We ran r2SCAN on AlInO₃ in R3c, rhombohedral ((0001)-plane biaxial strain: -1.5%) and found that its calculated band gap is 3.27 eV.
When In2Si2O7 in Fd-3m (+3.6% shear strain between [001] and [110]) is calculated with PBEsol, the calculated band gap is 1.94 eV.